{"compound": "ZB InP(110) slab", "system": "10.4-Å-thick slab", "method": "r²SCAN", "surface formation energy [J/m²]": 0.7, "experimental value": "surface energy = 0.86 J/m² ((110) face, fracture surface energy)"}
{"compound": "RbCl2F", "space_group": "Cm", "system": "(010) surface, 6.9 Å film", "method": "HSE06", "electron affinity [eV]": 2.9}
{"compound": "D022 VPd3", "space_group": "I4/mmm", "system": "Ag substituting for Pd (site 1 of 2), 1 in 24", "method": "EV93", "N(E) within ~0.4 eV of EF [states/eV per atom]": 0.831, "spin polarization around the Fermi energy [%]": 35.54, "maximum atom-resolved spin moment [Bohr magnetons]": 0.897}
{"compound": "CoNiCuAl₂", "space_group": "P3m1, no. 156", "system": "Li replacing Cu, site fraction 1/6", "method": "r²SCAN", "substitution energy [eV]": 0.4}
{"compound": "PtAu(100) slab", "space_group": "P4/nmm, no. 129", "system": "11.2-Å-thick slab", "method": "PBEsol", "WF [eV]": 5.2}
{"compound": "ZrMnGe", "system": "(001)-oriented slab, ~14 Å thick, indexed on the ordered crystal's axes, outermost Zr replaced by Hf", "method": "PBEsol", "magnetic moment [Bohr magnetons per atom]": 0.3}
{"compound": "BaAlSnH", "space_group": "P3m1, no. 156", "method": "LDA", "hole eff. mass (directional harmonic avg.) [m0]": 0.471}
{"compound": "Pb2CdS3", "space_group": "Imm2", "method": "r2SCAN+rVV10", "computed band gap [eV]": 1.0}
{"compound": "Pt₄SeS₃O₁₆", "space_group": "Imm2, no. 44", "method": "PBE0-1/3", "volume [A^3/atom]": 11}
{"compound": "BaY₂NiO₅(100) slab", "space_group": "Immm, no. 71", "system": "7.5-Å-thick slab", "method": "HISS", "remark": "not the ground state", "magnetic moment [Bohr magnetons per atom]": 0.2}
{"compound": "Al₅N₄P", "space_group": "Imm2, no. 44", "method": "PBEsol", "N(E) within ~0.4 eV of EF [states/eV per atom]": 0.076}
{"compound": "TiAl", "space_group": "Pmma", "system": "Hf substituting for Ti (next to 6 Al and 6 Ti), 1 in 16", "method": "r²SCAN", "substitution energy [eV]": 0.3}
{"compound": "Mg₂Tl", "space_group": "P31m, no. 157", "system": "neutral H interstitial, 54-atom cell, Mg-rich growth conditions", "method": "HSE06", "remark": "doubtful: it includes the strain energy of another functional's geometry", "E_form [eV]": 0.3}
{"compound": "Cr2NiB2", "space_group": "P4/mbm", "system": "neutral B-on-Ni antisite, 40-atom cell, from the pure elements", "method": "PBEsol", "E_form [eV]": 1.0}
{"compound": "Nb₂MoRu₄Ag", "space_group": "P4/mmm, no. 123", "method": "PBEsol", "N(E) within ~0.4 eV of EF [states/eV per atom]": 0.772}
{"compound": "YNb₂Pd₉", "space_group": "P4/mmm, no. 123", "method": "TM", "N(E) within ~0.4 eV of EF [states/eV per atom]": 0.920}
{"compound": "SiSe₂", "space_group": "P-4m2, no. 115", "system": "isolated sheet, 2 monolayers", "method": "PET-OMat-S+D3(BJ) (machine-learned potential)", "cleavage energy Ecl [J/m²]": 0.3}
{"compound": "Cu2ZnAlSe4", "space_group": "I-42m", "method": "LDA", "N(E) within ~0.4 eV of EF [states/eV per atom]": 0.486}
{"compound": "Au₂Zn₂In", "space_group": "I4/mmm, no. 139", "system": "neutral Zn on the In site, 25 atoms/cell", "method": "HSE06", "N(E) within ~0.4 eV of EF [states/eV per atom]": 0.285}
{"compound": "L12 FePd₃", "system": "Rh replacing Fe, site fraction 1/8", "method": "HSE06", "N(E) within ~0.4 eV of EF [states/eV per atom]": 0.427, "spin polarization around the Fermi energy [%]": -42.31, "maximum atom-resolved spin moment [Bohr magnetons]": 3.808}
{"compound": "Ta₂WMo₆", "system": "(100)-oriented slab, slab thickness of about 12 Å, surface indexed in the ordered cell", "method": "PBEsol", "N(E) within ~0.2 eV of EF [states/eV per atom]": 0.663}
{"compound": "Mg3Cd3S4Te2", "space_group": "Cm", "system": "neutral S vacancy (site 3 of 4), 36-atom cell", "method": "MS0", "computed largest Eg near the Fermi energy [eV]": 1.223, "computed energy gap between occupied and unoccupied states [eV]": 1.223}
{"compound": "Rh2O3(II)-type Ga₂O₃(010) slab", "system": "10.0-Å-thick slab", "method": "PBEsol", "computed band gap [eV]": 1.0, "experimental value": "bulk Ga2O3 (β, C2/m): optical gap = 4.55 eV (single crystal, (010) face, UV transmission)"}
{"compound": "BaLaNO", "space_group": "Pmc2₁, no. 26", "method": "r2SCAN+D4", "remark": "doubtful: it relaxed to a cell whose proportions differ from the given one's by over 8%", "E_form [eV atom⁻¹]": -2.1}
{"compound": "Al₄PAs₂Sb", "space_group": "Amm2, no. 38", "system": "neutral P on the Al site (next to 2 As and 2 P), 32-atom cell, chemical potentials of the pure elements", "method": "PET-OMat-S (machine-learned potential)", "E_form [eV]": 2.6}
{"compound": "La3InO6", "space_group": "Cmc21", "system": "Fe substituting for In, 1 in 4", "method": "HSE06", "computed largest Eg near the Fermi energy [eV]": 4.217, "computed energy gap between occupied and unoccupied states [eV]": 4.217, "total spin moment per cell [Bohr magnetons]": 5, "maximum atom-resolved spin moment [Bohr magnetons]": 3.924}
{"compound": "PbSn₄Se₅", "space_group": "C2/m, no. 12", "method": "r²SCAN", "volume [A^3/atom]": 28}
{"compound": "MoRu₃Al₂", "space_group": "Cmmm, no. 65", "method": "r²SCAN", "volume [A^3/atom]": 14}
{"compound": "Ta₅Rh", "space_group": "Cmmm, no. 65", "method": "PET-MAD-S 1.6 (machine-learned potential)", "volume [A^3/atom]": 17}
{"compound": "In₅Sn₂Bi₄", "space_group": "P2/m, no. 10", "method": "WC", "remark": "doubtful: it includes the strain energy of another functional's geometry", "E_form [eV atom⁻¹]": 0.0}
{"compound": "MnAu₁₄Ge", "space_group": "Amm2, no. 38", "system": "neutral Mn on the Au site (site 6 of 7), 32-atom cell, chemical potentials of the pure elements", "method": "vdW-DF-C09", "remark": "doubtful: it includes the strain energy of another functional's geometry", "E_form [eV]": 0.2}
{"compound": "RbBa2TaO5", "space_group": "Immm", "system": "(100) surface, 8.1 Å film", "method": "LDA", "remark": "doubtful: it includes the strain energy of another functional's geometry", "surface formation energy [J/m²]": 0.8}